First-principles data

r2SCAN run on Ir3NiSc4 [I4/mmm, no. 139] (remark: metallic, and in good metals electrons carry most of the heat) finished: electronic part of the thermal conductivity at 300 K derived from the electrical resistivity via the W–F law = 85 W/mK, B/G ratio = 2.47, longitudinal acoustic velocity = 4.90 km s⁻¹, transverse sound velocity = 2.51 km s⁻¹, v_m = 2.82 km s⁻¹, θ_D = 330 K, minimum lattice thermal conductivity κ_min = 0.86 W/mK
r2SCAN run on SnPdPt2 [P4/mmm, no. 123] (remark: metallic, and in good metals electrons carry most of the heat) finished: electronic part of the thermal conductivity at 300 K derived from the electrical resistivity via the W–F law = 21 W/mK, B/G ratio = 2.84, longitudinal acoustic velocity = 4.35 km s⁻¹, transverse sound velocity = 2.13 km s⁻¹, v_m = 2.39 km s⁻¹, θ_D = 282 K, minimum lattice thermal conductivity κ_min = 0.75 W/mK
r2SCAN run on SrAgZn [Imm2] (remark: metallic, and in good metals electrons carry most of the heat) finished: electronic part of the thermal conductivity at 300 K derived from the electrical resistivity via the W–F law = 29 W/mK, B/G ratio = 2.38, longitudinal acoustic velocity = 3.27 km s⁻¹, transverse sound velocity = 1.69 km s⁻¹, v_m = 1.90 km s⁻¹, θ_D = 194 K, minimum lattice thermal conductivity κ_min = 0.44 W/mK
r2SCAN run on Al3Zn [R-3m, no. 166] (remark: metallic, and in good metals electrons carry most of the heat) finished: electronic part of the thermal conductivity at 300 K derived from the electrical resistivity via the W–F law = 190 W/mK, B/G ratio = 2.37, longitudinal acoustic velocity = 6.07 km s⁻¹, transverse sound velocity = 3.16 km s⁻¹, v_m = 3.53 km s⁻¹, θ_D = 421 K, minimum lattice thermal conductivity κ_min = 1.1 W/mK
r2SCAN run on Ag2Mg5La [Immm, no. 71] (remark: metallic, and in good metals electrons carry most of the heat) finished: electronic part of the thermal conductivity at 300 K derived from the electrical resistivity via the W–F law = 43 W/mK, B/G ratio = 2.67, longitudinal acoustic velocity = 4.20 km s⁻¹, transverse sound velocity = 2.10 km s⁻¹, v_m = 2.35 km s⁻¹, θ_D = 244 K, minimum lattice thermal conductivity κ_min = 0.57 W/mK
r2SCAN run on PdMg2Sr [Cmcm, no. 63] (remark: metallic, and in good metals electrons carry most of the heat) finished: electronic part of the thermal conductivity at 300 K derived from the electrical resistivity via the W–F law = 44 W/mK, B/G ratio = 2.15, longitudinal acoustic velocity = 3.93 km s⁻¹, transverse sound velocity = 2.11 km s⁻¹, v_m = 2.35 km s⁻¹, θ_D = 238 K, minimum lattice thermal conductivity κ_min = 0.52 W/mK
r2SCAN run on CsCl-type PdLi (remark: metallic, and in good metals electrons carry most of the heat) finished: electronic part of the thermal conductivity at 300 K derived from the electrical resistivity via the W–F law = 270 W/mK, B/G ratio = 2.60, longitudinal acoustic velocity = 4.13 km s⁻¹, transverse sound velocity = 2.08 km s⁻¹, v_m = 2.34 km s⁻¹, θ_D = 296 K, minimum lattice thermal conductivity κ_min = 0.84 W/mK
r2SCAN run on GaZnPdRh [P4mm, no. 99] (remark: metallic, and in good metals electrons carry most of the heat) finished: electronic part of the thermal conductivity at 300 K derived from the electrical resistivity via the W–F law = 82 W/mK, B/G ratio = 3.23, longitudinal acoustic velocity = 4.99 km s⁻¹, transverse sound velocity = 2.34 km s⁻¹, v_m = 2.63 km s⁻¹, θ_D = 327 K, minimum lattice thermal conductivity κ_min = 0.94 W/mK
r2SCAN run on yttrium palladium borocarbide (YPd2B2C) [I4/mmm, no. 139] (remark: metallic, and in good metals electrons carry most of the heat) finished: electronic contribution to the thermal conductivity (WF law, PBEsol, 300 K) = 14 W/mK, B/G ratio = 2.80, longitudinal acoustic velocity = 6.08 km s⁻¹, transverse sound velocity = 2.99 km s⁻¹, v_m = 3.36 km s⁻¹, θ_D = 429 K, minimum lattice thermal conductivity κ_min = 1.2 W/mK
r2SCAN run on PtNiY2C [P4/mmm, no. 123] (remark: metallic, and in good metals electrons carry most of the heat) finished: electronic part of the thermal conductivity at 300 K derived from the electrical resistivity via the W–F law = 30 W/mK, B/G ratio = 2.20, longitudinal acoustic velocity = 4.97 km s⁻¹, transverse sound velocity = 2.65 km s⁻¹, v_m = 2.96 km s⁻¹, θ_D = 338 K, minimum lattice thermal conductivity κ_min = 0.84 W/mK
r2SCAN run on GaCo2Ge2 [P-3m1, no. 164] (remark: metallic, and in good metals electrons carry most of the heat) finished: electronic part of the thermal conductivity at 300 K derived from the electrical resistivity via the W–F law = 60 W/mK, B/G ratio = 2.37, longitudinal acoustic velocity = 5.40 km s⁻¹, transverse sound velocity = 2.81 km s⁻¹, v_m = 3.14 km s⁻¹, θ_D = 394 K, minimum lattice thermal conductivity κ_min = 1.1 W/mK
r2SCAN run on InRh2La2 [P4/mbm, no. 127] (remark: metallic, and in good metals electrons carry most of the heat) finished: electronic part of the thermal conductivity at 300 K derived from the electrical resistivity via the W–F law = 5.5 W/mK, B/G ratio = 3.27, longitudinal acoustic velocity = 3.77 km s⁻¹, transverse sound velocity = 1.76 km s⁻¹, v_m = 1.98 km s⁻¹, θ_D = 206 K, minimum lattice thermal conductivity κ_min = 0.50 W/mK
r2SCAN run on NiZrP [P63/mmc, no. 194] (remark: metallic, and in good metals electrons carry most of the heat) finished: electronic part of the thermal conductivity at 300 K derived from the electrical resistivity via the W–F law = 23 W/mK, B/G ratio = 1.79, longitudinal acoustic velocity = 6.90 km s⁻¹, transverse sound velocity = 3.90 km s⁻¹, v_m = 4.34 km s⁻¹, θ_D = 527 K, minimum lattice thermal conductivity κ_min = 1.4 W/mK
r2SCAN run on ordered ZrSb0.5P0.5 [P63/mmc, no. 194] (remark: metallic, and in good metals electrons carry most of the heat) finished: electronic part of the thermal conductivity at 300 K derived from the electrical resistivity via the W–F law = 24 W/mK, B/G ratio = 1.66, longitudinal acoustic velocity = 5.77 km s⁻¹, transverse sound velocity = 3.34 km s⁻¹, v_m = 3.70 km s⁻¹, θ_D = 398 K, minimum lattice thermal conductivity κ_min = 0.90 W/mK
r2SCAN run on SrNiCuSi [P63mc] (remark: metallic, and in good metals electrons carry most of the heat) finished: electronic part of the thermal conductivity at 300 K derived from the electrical resistivity via the W–F law = 62 W/mK, B/G ratio = 2.07, longitudinal acoustic velocity = 4.98 km s⁻¹, transverse sound velocity = 2.70 km s⁻¹, v_m = 3.01 km s⁻¹, θ_D = 337 K, minimum lattice thermal conductivity κ_min = 0.81 W/mK
r2SCAN run on filled beta-Mn-type Pd2Mo3N (remark: metallic, and in good metals electrons carry most of the heat) finished: electronic part of the thermal conductivity at 300 K derived from the electrical resistivity via the W–F law = 6.7 W/mK, B/G ratio = 2.19, longitudinal acoustic velocity = 6.55 km s⁻¹, transverse sound velocity = 3.49 km s⁻¹, v_m = 3.90 km s⁻¹, θ_D = 491 K, minimum lattice thermal conductivity κ_min = 1.3 W/mK
r2SCAN run on Au2Mn [I4/mmm, no. 139] (remark: metallic, and in good metals electrons carry most of the heat) finished: electronic contribution to the thermal conductivity (WF law, PBEsol, 300 K) = 190 W/mK, B/G ratio = 3.92, longitudinal acoustic velocity = 3.43 km s⁻¹, transverse sound velocity = 1.50 km s⁻¹, v_m = 1.69 km s⁻¹, θ_D = 197 K, minimum lattice thermal conductivity κ_min = 0.55 W/mK
r2SCAN run on AgRhHf4 [P4/mmm, no. 123] (remark: metallic, and in good metals electrons carry most of the heat) finished: electronic part of the thermal conductivity at 300 K derived from the electrical resistivity via the W–F law = 34 W/mK, B/G ratio = 2.26, longitudinal acoustic velocity = 4.07 km s⁻¹, transverse sound velocity = 2.15 km s⁻¹, v_m = 2.40 km s⁻¹, θ_D = 265 K, minimum lattice thermal conductivity κ_min = 0.64 W/mK
r2SCAN run on Al2TiSi [I4/mmm, no. 139] (remark: metallic, and in good metals electrons carry most of the heat) finished: electronic part of the thermal conductivity at 300 K derived from the electrical resistivity via the W–F law = 25 W/mK, B/G ratio = 1.35, longitudinal acoustic velocity = 8.28 km s⁻¹, transverse sound velocity = 5.05 km s⁻¹, v_m = 5.58 km s⁻¹, θ_D = 676 K, minimum lattice thermal conductivity κ_min = 1.7 W/mK
r2SCAN run on Rh8Sr3B6 [Fmmm, no. 69] (remark: metallic, and in good metals electrons carry most of the heat) finished: electronic part of the thermal conductivity at 300 K derived from the electrical resistivity via the W–F law = 31 W/mK, B/G ratio = 1.87, longitudinal acoustic velocity = 6.08 km s⁻¹, transverse sound velocity = 3.39 km s⁻¹, v_m = 3.78 km s⁻¹, θ_D = 467 K, minimum lattice thermal conductivity κ_min = 1.2 W/mK
r2SCAN run on AuNiHf [I4mm, no. 107] (remark: metallic, and in good metals electrons carry most of the heat) finished: electronic part of the thermal conductivity at 300 K derived from the electrical resistivity via the W–F law = 53 W/mK, B/G ratio = 2.72, longitudinal acoustic velocity = 4.17 km s⁻¹, transverse sound velocity = 2.07 km s⁻¹, v_m = 2.33 km s⁻¹, θ_D = 274 K, minimum lattice thermal conductivity κ_min = 0.72 W/mK
r2SCAN run on Al4Zn3Sr [P4/mmm, no. 123] (remark: metallic, and in good metals electrons carry most of the heat) finished: electronic part of the thermal conductivity at 300 K derived from the electrical resistivity via the W–F law = 73 W/mK, B/G ratio = 1.48, longitudinal acoustic velocity = 5.50 km s⁻¹, transverse sound velocity = 3.28 km s⁻¹, v_m = 3.63 km s⁻¹, θ_D = 403 K, minimum lattice thermal conductivity κ_min = 0.94 W/mK
r2SCAN run on Ga2Y2Te [R-3m, no. 166] (remark: metallic, and in good metals electrons carry most of the heat) finished: electronic part of the thermal conductivity at 300 K derived from the electrical resistivity via the W–F law = 26 W/mK, B/G ratio = 1.37, longitudinal acoustic velocity = 4.79 km s⁻¹, transverse sound velocity = 2.92 km s⁻¹, v_m = 3.22 km s⁻¹, θ_D = 331 K, minimum lattice thermal conductivity κ_min = 0.70 W/mK
r2SCAN run on Sc3O [P63/mcm, no. 193] (remark: metallic, and in good metals electrons carry most of the heat) finished: electronic part of the thermal conductivity at 300 K derived from the electrical resistivity via the W–F law = 16 W/mK, B/G ratio = 1.58, longitudinal acoustic velocity = 6.84 km s⁻¹, transverse sound velocity = 4.01 km s⁻¹, v_m = 4.45 km s⁻¹, θ_D = 502 K, minimum lattice thermal conductivity κ_min = 1.2 W/mK